DFT results

## amorphous form of InGaZnO4, Zn atom (bonded to 4 O; to 5 O without the defect; 2.16 Å from the defect) at an O vacancy (charge +2; the missing O was bonded to 1 Ga and 2 Zn; nearest metals Zn at 2.2 Å, Ga at 2.5 Å, Zn at 2.8 Å, Ga at 3.1 Å and Ga at 3.5 Å)
LAK on r²SCAN geometries results
remark: such values missed their lab check; a learned potential made the glass
quadrupole coupling C_Q of ⁶⁷Zn: 15.1 MHz